First-principles data

formula, space group, theory, remark, "E_mix (ref. AgCuCd and AgCuZn, both Imma) [meV/atom]"
Ag₄Cu₄Zn₃Cd, No. 25, PBEsol, doubtful: the cell and its end members may not have kept one structure, 0.649